{"formula": "amorphous HfAl2O5", "case": "reaction Hf-O + NH3 → Hf-NH2 + H-O of one molecule with one Hf-O bond, at one 1.96 Å bond picked for a low product, with the attacked Hf bonded to 6 O, and the leaving O to 2 Hf at an angle of 139° to the bond, in the product", "xc": "r²SCAN+rVV10", "remark": "a learned potential made the glass; other bonds change too", "QTAIM charge of the attacked Hf center [e]": 2.63, "net Bader charge on the departing O [e]": -1.50, "QTAIM charge of the molecule's N atom [e]": -1.46, "net Bader charge on the transferring H [e]": 0.64}